Simulation summary

1. reaction Mo(N(CH3)2)2* + O* → Mo(CH3NCH2)(N(CH3)2)* + OH* on Mo(321): harmonic transition-state theory on optB88-vdW//rev-vdW-DF2 (remark: the same calculation in rev-vdW-DF2 missed its lab check on barriers) log10 of the forward rate coefficient in s⁻¹ per surface site at 200 °C, for unit coverages of the reactants 1.0, log10 of the forward rate coefficient in s⁻¹ per surface site at 300 °C, for unit coverages of the reactants 3.0, log10 of the forward rate coefficient in s⁻¹ per surface site at 400 °C, for unit coverages of the reactants 4.4, log10(k_rev/s⁻¹) at 300 °C, per site at unit coverages 2.4
2. the reaction TiCl4* → TiCl3* + Cl* on Si-terminated C54-TiSi2(111) precovered with 17.6 Ti per nm², 1.36 nm² cell: r2SCAN+rVV10//rev-vdW-DF2 (remark: the same calculation in rev-vdW-DF2 missed its lab check on clean surfaces' barriers; it may split as it lands; the program warned about an electronic state) activation energy from the adsorbed reactant 0.27 eV
3. amorphous In-Ga-Zn oxide (In:Ga:Zn = 4:2:3), In atom (bonded to 5 O at 2.09 to 2.24 Å), defect-free, quenched sample 5: r2SCAN (remark: such values missed their lab check, which had only other elements; a learned potential made the glass) C_Q(¹¹⁵In) 162 MHz, quadrupolar asymmetry parameter η_Q 0.73
4. Σ5 (310)[001] symmetric tilt grain boundary in rock-salt TaC: r2SCAN largest interstitial void radius, measured to the nearest nucleus 2.82 Å
5. isolated neutral Zn–Pd diatomic system, lowest electronic state found, the interaction energy over the bare nuclei's repulsion: scalar-relativistic r2SCAN (remark: not checked against measurements) φ(r = 2.2 Å) -0.000155
6. an extra Mo atom in amorphous SiOCN with 11% H, charge 0, mean over cells: r2SCAN (remark: not checked against measurements; the glass is a bond-switching model; a lower path may be missing; an electronic state is unsure) ΔE‡ for 10 Å migration from the lowest-energy site 2.81 eV
7. SiF3(ads) → SiF2(ads) + F(ads) on Si-terminated CoSi2(111): harmonic transition-state theory on rev-vdW-DF2 (remark: this method missed its lab check on barriers) log₁₀ of the forward rate constant k_f (s⁻¹) at 200 °C 5.5, log₁₀ of the forward rate constant k_f (s⁻¹) at 300 °C 6.7, log₁₀ of the forward rate constant k_f (s⁻¹) at 400 °C 7.6, log10(k_rev/s⁻¹) at 300 °C, per site at unit coverages 11.2
8. amorphous Si3N4 film surface with NH2 and NH site densities of 4.3 and 4.3 nm⁻², respectively, reaction N-H* + MoO2Br2 → N-MoO2Br* + HBr, 1.16 nm² cell, gas at 10 Pa: transition-state theory on r2SCAN+rVV10 (remark: this method missed its lab check on sticking probabilities; its edge-sharing tetrahedra may be unusually reactive; one patch of a glass that a learned potential made; the slab has a lower form; with estimated vibrations) log10 of the prefactor of the reaction from the adsorbed state in s⁻¹ at 250 °C 12.1, common logarithm of the forward reaction rate coefficient (per second, from the adsorbed state) at 250 °C 8.1